First-principles data

binary-encounter-Bethe (BEB) theory on Hartree-Fock orbitals with an ωB97M-V threshold run on gaseous Fe(CO)2(NO)2, name: dicarbonyldinitrosyliron (remark: not checked against measurements; its ionization threshold is unsure; Hartree-Fock's electronic state may differ from DFT's; spin-contaminated) finished: total electron ionization (EI) cross-section maximum = 12.5 Å², incident electron energy at maximum ionization cross section = 106 eV
binary-encounter-Bethe (BEB) theory on Hartree-Fock orbitals with an ωB97M-V threshold run on gaseous Ru(C6H6)(cod), name: (benzene)(1,5-cyclooctadiene)ruthenium (remark: not checked against measurements; Hartree-Fock's electronic state may differ from DFT's) finished: total electron ionization (EI) cross-section maximum = 38.9 Å², incident electron energy at maximum ionization cross section = 74 eV
binary-encounter-Bethe (BEB) theory on Hartree-Fock orbitals with an ωB97M-V threshold run on gaseous SiF3(OEt), name: ethoxytrifluorosilane (remark: not checked against measurements) finished: total electron ionization (EI) cross-section maximum = 10.8 Å², incident electron energy at maximum ionization cross section = 101 eV
binary-encounter-Bethe (BEB) theory on Hartree-Fock orbitals with an ωB97M-V threshold run on gaseous GeCl(NMe2)2, name: chlorobis(dimethylamido)germanium (remark: not checked against measurements; its ionization threshold is unsure) finished: total electron ionization (EI) cross-section maximum = 21.4 Å², incident electron energy at maximum ionization cross section = 74 eV
binary-encounter-Bethe (BEB) theory on Hartree-Fock orbitals with an ωB97M-V threshold run on gaseous SiF3(OPh), name: trifluoro(phenoxy)silane (remark: not checked against measurements) finished: total electron ionization (EI) cross-section maximum = 17.2 Å², incident electron energy at maximum ionization cross section = 90 eV
binary-encounter-Bethe (BEB) theory on Hartree-Fock orbitals with an ωB97M-V threshold run on gaseous MnOCl, name: chlorooxomanganese (remark: not checked against measurements; its ionization threshold is unsure; Hartree-Fock's electronic state may differ from DFT's; spin-contaminated) finished: total electron ionization (EI) cross-section maximum = 7.40 Å², incident electron energy at maximum ionization cross section = 84 eV
binary-encounter-Bethe (BEB) theory on Hartree-Fock orbitals with an ωB97M-V threshold run on gaseous FeBr2(CO)2, name: dibromodicarbonyliron (remark: not checked against measurements; Hartree-Fock's electronic state may differ from DFT's) finished: total electron ionization (EI) cross-section maximum = 15.4 Å², incident electron energy at maximum ionization cross section = 75 eV
binary-encounter-Bethe (BEB) theory on Hartree-Fock orbitals with an ωB97M-V threshold run on gaseous SnH(vinyl), name: hydrido(vinyl)tin (remark: not checked against measurements) finished: total electron ionization (EI) cross-section maximum = 9.96 Å², incident electron energy at maximum ionization cross section = 58 eV
binary-encounter-Bethe (BEB) theory on Hartree-Fock orbitals with an ωB97M-V threshold run on gaseous SiCl(OMe)2, name: chlorodimethoxosilicon (remark: not checked against measurements) finished: total electron ionization (EI) cross-section maximum = 13.9 Å², incident electron energy at maximum ionization cross section = 80 eV
binary-encounter-Bethe (BEB) theory on Hartree-Fock orbitals with an ωB97M-V threshold run on gaseous MeCp, name: methylcyclopentadienyl radical (remark: its ionization threshold is unsure) finished: total electron ionization (EI) cross-section maximum = 13.4 Å²
binary-encounter-Bethe (BEB) theory on Hartree-Fock orbitals with an ωB97M-V threshold run on gaseous SiF3(NH3), name: amminetrifluorosilicon (remark: not checked against measurements) finished: total electron ionization (EI) cross-section maximum = 8.06 Å², incident electron energy at maximum ionization cross section = 102 eV
binary-encounter-Bethe (BEB) theory on Hartree-Fock orbitals with an ωB97M-V threshold run on gaseous RhH(CO), name: carbonylhydridorhodium (remark: not checked against measurements; Hartree-Fock's electronic state may differ from DFT's) finished: total electron ionization (EI) cross-section maximum = 9.18 Å², incident electron energy at maximum ionization cross section = 82 eV
binary-encounter-Bethe (BEB) theory on Hartree-Fock orbitals with an ωB97M-V threshold run on gaseous MoO2ClBr, name: bromochlorodioxomolybdenum (remark: not checked against measurements; Hartree-Fock's electronic state may differ from DFT's) finished: total electron ionization (EI) cross-section maximum = 12.2 Å², incident electron energy at maximum ionization cross section = 81 eV
binary-encounter-Bethe (BEB) theory on Hartree-Fock orbitals with an ωB97M-V threshold run on gaseous GeF2I2, name: difluorodiiodogermane (remark: not checked against measurements) finished: total electron ionization (EI) cross-section maximum = 13.3 Å², incident electron energy at maximum ionization cross section = 68 eV
binary-encounter-Bethe (BEB) theory on Hartree-Fock orbitals with an ωB97M-V threshold run on gaseous AlMe2(Me-amd), name: (N,N'-dimethylacetamidinato)dimethylaluminium (remark: not checked against measurements) finished: total electron ionization (EI) cross-section maximum = 22.7 Å², incident electron energy at maximum ionization cross section = 74 eV
binary-encounter-Bethe (BEB) theory on Hartree-Fock orbitals with an ωB97M-V threshold run on gaseous ScCp2, name: bis(cyclopentadienyl)scandium (remark: not checked against measurements; Hartree-Fock's electronic state may differ from DFT's) finished: total electron ionization (EI) cross-section maximum = 26.0 Å², incident electron energy at maximum ionization cross section = 72 eV